Calculated properties

trigonal Rh3Fe2 (No. 164) was studied in r²SCAN, where its mean Bader charge (Fe) equals 0.57 e and its mean Bader charge (Rh) equals -0.38 e.

rhombohedral Rb2SrSe2O8 (No. 166) was studied in r²SCAN, where its quadrupole coupling size (Sr) equals 59.5 MHz, its highest NQR line (Sr) equals 9.92 MHz, its field gradient Vzz (Se) equals -1.00 ×10²¹ V/m² and its field gradient's asymmetry (Se) equals 0.00.